First-principles data

## interstitial Cl in amorphous In-Ga-Zn-O with an In:Ga:Zn atomic ratio of 1:1:4, Fermi level at the conduction band minimum, against ½Cl2
HSE06 (relaxed in HSE06) results
remark: a learned potential made the glass; not checked against measurements
site-to-site variation (standard deviation) of ΔH$_{f}$ for the defect with charge -1: 0.28 eV

## cleavage of free NbF$_{4}$Cl⁺ into NbF$_{3}$Cl and F with the charge retained on the F fragment
ωB97M-V//ωB97X-D3(BJ) results
remark: not checked against measurements
energy of dissociation at 0 K: 11.24 eV